Calculated properties

The (0001) surface of MoPt3Pd3 (P63/m) (9.0 Å film) was studied in r2SCAN meta-GGA, where its mean nearest-neighbor separation equals 2.686 Å, its vertical distance between the film's topmost and bottommost nuclei equals 6.911 Å and its shortest nearest-neighbor distance equals 2.595 Å.

Within r2SCAN meta-GGA, the (100) surface of ScZrTi2P2 (I4mm) (3.7 Å film) is found to have a mean nearest-neighbor separation of 2.558 Å, a vertical distance between the film's topmost and bottommost nuclei of 2.219 Å and a shortest nearest-neighbor distance of 2.530 Å.

A (110)-oriented surface of Ag4NiSc5 (P4/mmm) (4.6 Å thick film) was studied in r2SCAN meta-GGA, where its mean nearest-neighbor separation equals 2.684 Å, its vertical distance between the film's topmost and bottommost nuclei equals 2.438 Å and its shortest nearest-neighbor distance equals 2.442 Å.

Within r2SCAN meta-GGA, a (101)-oriented surface of AlIr4 (I4/m) (9.7 Å thick film) is found to have a mean nearest-neighbor separation of 2.566 Å, a vertical distance between the film's topmost and bottommost nuclei of 8.728 Å and a shortest nearest-neighbor distance of 2.449 Å.